Within PBEsol on HSE06 geometries, the Zr–Mg complex (Zr(Al)–Mg(Al)) in wurtzite AlN (charge -1, spin 1/2, about Cs symmetry) is found to have a total net spin on aluminum atoms of 0.20 electrons, a total net spin on magnesium atoms of 0.02 electrons, a total net spin on nitrogen atoms of 0.24 electrons and a total net spin on zirconium atoms of 0.54 electrons.